DFT results

K2VBr2F4 [Fmmm] by HSE06 => magnitude of the largest V magnetic moment within atomic spheres 0.78 Bohr magnetons
intermetallic SrMgPd2Ga2 [P-3m1] by r2SCAN => reflectance at 450 nm 42 %, reflectance at 550 nm 76 %, reflectance at 633 nm 78 %, reflectance at 650 nm 77 %
K2Ag2GeS4 [Fddd] by r2SCAN => stiffness matrix element C11 54.1 GPa, stiffness matrix element C12 14.8 GPa, stiffness matrix element C13 22.4 GPa, stiffness matrix element C22 34.5 GPa, stiffness matrix element C23 14.2 GPa, stiffness matrix element C33 38.9 GPa
Mo2Se3S [P-6m2] by HSE06 => calculated direct band gap 0.91 eV, calculated SOC-corrected band gap 0.72 eV
intermetallic NdCuGa3 [I4mm] by r2SCAN => average interband ε₂ between 800 and 2500 nm 39
Ge2TeS [P21/m] by r2SCAN => VBM-referenced center of mass of the occupied Te 5p partial DOS -2.97 eV, number of electrons in occupied 3p states per S atom 4.5, VBM-referenced center of mass of the occupied S 3p partial DOS -3.76 eV
tungsten molybdenum silicide WMoSi4 [C2/m] by r2SCAN => V_zz(W) -16.8 ×10²¹ V/m², electric field gradient asymmetry η at the tungsten nucleus 0.02, V_zz(Mo) -7.18 ×10²¹ V/m², electric field gradient asymmetry η at the molybdenum nucleus 0.01, magnitude of the Mo quadrupole coupling constant 3.82 MHz, highest ν_NQR(Mo) 1.15 MHz
calcium lanthanum telluride CaLa6Te8 [Fm-3m] by r²SCAN+rVV10 => DOS(E_F) 0.34 per eV per atom
lithium manganese hafnium sulfide LiMnHfS4 [Imma] by r2SCAN => electron DOS effective mass 1.3 mₑ, CB effective density of states at 300 K 3.7e+19 cm^-3, energy difference from the first conduction band to the next with the same spin 1.38 eV, hole effective mass 1.5 mₑ, m*_DOS,h 6.1 mₑ, effective DOS N_v (T = 300 K) 3.8e+20 cm^-3
intermetallic Hf2Co17 [R-3m] by r2SCAN => average Bader volume of Hf 13.6 Å³, average Bader volume of Co 11.8 Å³
Ba2PdAg [P4/mmm] by r2SCAN => plasma frequency ω_p 4.02 eV, root mean square (RMS) electron velocity on the Fermi surface 5.90 ×10⁵ m/s, product of resistivity and mean free path 19.5 ×10⁻¹⁶ Ω m², minimum plasma frequency 3.86 eV, ω_p,max 4.09 eV, ρλ product along the best axis 18.4 ×10⁻¹⁶ Ω m²
HfAu3Al [Pm-3m] by r2SCAN => unscreened Drude plasma frequency ħω_p 4.60 eV, lowest-energy plasmon 12.49 eV, negative of the ratio of the real to the imaginary part of the permittivity at 633 nm 0.76, solar absorptance of an opaque sample 35 %, light transmittance τ_v of a 10 nm layer 40 %, average interband ε₂ between 800 and 2500 nm 44